Calculated properties

With ωB97M-V//ωB97X-D3(BJ), we obtain for gaseous MoCpMe(CO)3 (name: tricarbonyl(cyclopentadienyl)(methyl)molybdenum) a Mo 4d share of the extra electron's orbital in the rearranged anion of 64 %, a C 2p share of the extra electron's orbital in the rearranged anion of 20 % and a O 2p share of the extra electron's orbital in the rearranged anion of 10 %.